Computed values

At the r2SCAN+rVV10 with HSE06 band edges level, rhombohedral RbPrSe2 (10-14) covered by NaCl-type PaAs (100) (remark: this method failed a lab check: a barrier's change between two metals on one substrate; 4f levels left out) shows an electron barrier of 0.393 eV and a hole barrier of 2.12 eV.